BaAg2CuF8 [I-4] | DFT-r2SCAN | magnetisation μ_0M 0.065 T | DOS spin polarization at E_F 45 %
BaSr2F8 [Cm] | DFT-r2SCAN | magnetisation μ_0M 0.13 T
TaMoSe2S2 [P-6m2] | r2SCAN+rVV10 | magnetisation μ_0M 0.055 T | DOS spin polarization at E_F -45 %
KLiPuO3 [P21/m] | r2SCAN+U | magnetisation μ_0M 0.49 T
Co3Pt4Cu [P4/mmm] | DFT-r2SCAN | magnetisation μ_0M 0.83 T | DOS spin polarization at E_F -53 %
RbCeSiS4 [P21] | r2SCAN+rVV10 | magnetisation μ_0M 0.063 T
BaSrCa2Rh [P4/mmm] | DFT-r2SCAN | magnetisation μ_0M 0.027 T | DOS spin polarization at E_F -2 %
CuMg31O32 [Pm-3m] | DFT-r2SCAN | magnetisation μ_0M 0.020 T
Sr2ScO4 [I4/mmm] | DFT-r2SCAN | magnetisation μ_0M 0.11 T | DOS spin polarization at E_F -100 %
Ti5Zn4Al [P4/mmm] | DFT-r2SCAN | magnetisation μ_0M 0.21 T | DOS spin polarization at E_F 7 %
Fe2Ni6Au [C2/m] | DFT-r2SCAN | magnetisation μ_0M 1.14 T | DOS spin polarization at E_F -62 %
La2MgZn2 [P4/mbm] | DFT-r2SCAN | magnetisation μ_0M 0.11 T | DOS spin polarization at E_F 24 %
V5MoCr6 [Cmmm] | DFT-r2SCAN | magnetisation μ_0M 0.25 T | DOS spin polarization at E_F -63 %
CaRhSb2 [P4/nmm] | DFT-r2SCAN | magnetisation μ_0M 0.034 T | DOS spin polarization at E_F 21 %
CuRu3O12 [R3c] | DFT-r2SCAN | magnetisation μ_0M 0.040 T
(NH4)2CrF6 [P-3m1] | r2SCAN+U+rVV10 | magnetisation μ_0M 0.17 T
CuRu2O6 [C2] | r2SCAN+U | magnetisation μ_0M 0.044 T | DOS spin polarization at E_F -12 %
LaSc5In4 [P4/mmm] | DFT-r2SCAN | magnetisation μ_0M 0.006 T | DOS spin polarization at E_F -13 %
La3SnAs [Pnma] | r2SCAN+rVV10 | magnetisation μ_0M 0.064 T | DOS spin polarization at E_F 12 %
BaIr2Zn [R3m] | DFT-r2SCAN | magnetisation μ_0M 0.083 T | DOS spin polarization at E_F -55 %
C16H28MnN10O10 [P-1] | r2SCAN+rVV10 | magnetisation μ_0M 0.10 T
Mn6SbO12 [R-3] | r2SCAN+U | magnetisation μ_0M 1.34 T | DOS spin polarization at E_F 100 %
Li2CrV(PO4)2(OH)2 [P-1] | r2SCAN+U | magnetisation μ_0M 0.34 T
V2RuB2 [P4/mbm] | DFT-r2SCAN | magnetisation μ_0M 0.16 T | DOS spin polarization at E_F 5 %